Calculated properties

r2SCAN run on monoclinic gadolinium orthosilicate, 300 K finished: lattice thermal conductivity κL in the a direction = 1.8 W/(m·K), lattice thermal conductivity along [010] = 1.7 W/(m·K), κ_lat (c axis) = 1.9 W/(m·K) [measured: thermal conductivity 3 W/(m K) (monoclinic P, single crystal)]
r2SCAN run on BaGeO₆Te in P-31c, 600 K finished: lattice thermal conductivity = 4.0 W/(m·K), kL (no isotope scattering) = 4.1 W/(m·K), lattice thermal conductivity including grain-boundary scattering (100 nm grains) = 3.3 W/(m·K), lattice thermal diffusivity (D_lat) = 1.6 mm²/s, volumetric heat capacity at constant volume = 2.58 MJ/(m³ K), Cv-weighted anharmonic phonon linewidth as % of frequency = 2.5
r2SCAN run on MgO₆RuSb in P4₂nm, 600 K finished: lattice thermal conductivity = 9.3 W/(m·K), kL (no isotope scattering) = 9.4 W/(m·K), lattice thermal conductivity including grain-boundary scattering (100 nm grains) = 6.2 W/(m·K), lattice thermal diffusivity (D_lat) = 2.7 mm²/s, volumetric heat capacity at constant volume = 3.44 MJ/(m³ K), Cv-weighted anharmonic phonon linewidth as % of frequency = 2.3
r2SCAN run on PbCl2-type thorium(IV) sulfide in Pnma, 300 K finished: lattice thermal conductivity = 2.6 W/(m·K), kL (no isotope scattering) = 2.6 W/(m·K), lattice thermal conductivity including grain-boundary scattering (100 nm grains) = 1.9 W/(m·K), lattice thermal diffusivity (D_lat) = 1.5 mm²/s, volumetric heat capacity at constant volume = 1.69 MJ/(m³ K), Cv-weighted anharmonic phonon linewidth as % of frequency = 2.2
r2SCAN+U run on Mn2O3F in Amm2, at 300 K finished: lattice thermal conductivity = 25 W/(m·K), kL (no isotope scattering) = 25 W/(m·K), lattice thermal conductivity including grain-boundary scattering (100 nm grains) = 16 W/(m·K), lattice thermal diffusivity (D_lat) = 8.5 mm²/s, volumetric heat capacity at constant volume = 2.97 MJ/(m³ K), Cv-weighted anharmonic phonon linewidth as % of frequency = 1.0
r2SCAN run on BiGaO₃ in R3c, 300 K finished: lattice thermal conductivity = 4.2 W/(m·K), kL (no isotope scattering) = 4.2 W/(m·K), lattice thermal conductivity including grain-boundary scattering (100 nm grains) = 2.8 W/(m·K), lattice thermal diffusivity (D_lat) = 1.5 mm²/s, volumetric heat capacity at constant volume = 2.78 MJ/(m³ K), Cv-weighted anharmonic phonon linewidth as % of frequency = 4.6
r2SCAN run on ScAsO₄ (scandium orthoarsenate) in Cmcm, 300 K finished: lattice thermal conductivity = 11 W/(m·K), kL (no isotope scattering) = 11 W/(m·K), lattice thermal conductivity including grain-boundary scattering (100 nm grains) = 7.3 W/(m·K), lattice thermal diffusivity (D_lat) = 4.6 mm²/s, volumetric heat capacity at constant volume = 2.34 MJ/(m³ K), Cv-weighted anharmonic phonon linewidth as % of frequency = 1.6
r2SCAN run on C₃Ca₃IrN₃ in P6₃/m, 300 K finished: lattice thermal conductivity κL in the a direction = 1.7 W/(m·K), lattice thermal conductivity along [010] = 1.7 W/(m·K), κ_lat (c axis) = 3.3 W/(m·K)
r2SCAN run on CuMnS₄Sb in Imma, 600 K (remark: metallic, and in good metals electrons carry most of the heat; the lattice part leaves out scattering by electrons, so may be too high) finished: lattice thermal conductivity κL in the a direction = 1.9 W/(m·K), lattice thermal conductivity along [010] = 2.1 W/(m·K), κ_lat (c axis) = 1.8 W/(m·K)
r2SCAN+rVV10 run on AlPSSe₃ in P1, 600 K finished: lattice thermal conductivity = 2.1 W/(m·K), kL (no isotope scattering) = 2.2 W/(m·K), lattice thermal conductivity including grain-boundary scattering (100 nm grains) = 1.6 W/(m·K), lattice thermal diffusivity (D_lat) = 1.3 mm²/s, volumetric heat capacity at constant volume = 1.60 MJ/(m³ K), Cv-weighted anharmonic phonon linewidth as % of frequency = 2.3
r2SCAN+rVV10 run on BaCuLaS₃ in Pnma, 300 K finished: lattice thermal conductivity = 1.9 W/(m·K), kL (no isotope scattering) = 1.9 W/(m·K), lattice thermal conductivity including grain-boundary scattering (100 nm grains) = 1.5 W/(m·K), lattice thermal diffusivity (D_lat) = 1.2 mm²/s, volumetric heat capacity at constant volume = 1.58 MJ/(m³ K), Cv-weighted anharmonic phonon linewidth as % of frequency = 2.7
r2SCAN run on F₆LiNaSi in P312, 300 K finished: lattice thermal conductivity = 2.6 W/(m·K), kL (no isotope scattering) = 2.6 W/(m·K), lattice thermal conductivity including grain-boundary scattering (100 nm grains) = 2.2 W/(m·K), lattice thermal diffusivity (D_lat) = 0.91 mm²/s, volumetric heat capacity at constant volume = 2.82 MJ/(m³ K), Cv-weighted anharmonic phonon linewidth as % of frequency = 5.0